[r2SCAN] Nb3AlC2N2 in P3m1, no. 156, neutral missing Nb atom (next to 4 C), periodic cell with 32 atoms: mean outward NN displacement Δr around the defect = 0.066 Å, largest host-atom relaxation distance = 0.115 Å
[r2SCAN] TaNi7As2 in I4/mmm, neutral Ta vacancy, 50-atom cell: mean outward NN displacement Δr around the defect = -0.074 Å, largest host-atom relaxation distance = 0.115 Å
[r2SCAN] YScNb2Ge2 in P4mm, no. 99, neutral missing Ge atom (next to 4 Nb, 1 Sc and 4 Y), periodic cell with 24 atoms: mean outward NN displacement Δr around the defect = -0.015 Å, largest host-atom relaxation distance = 0.127 Å
[r2SCAN+rVV10] MgZn2O3 in Amm2, neutral Mg-on-Zn antisite (site 4 of 4), 24-atom cell: mean outward NN displacement Δr around the defect = -0.024 Å, largest host-atom relaxation distance = 0.059 Å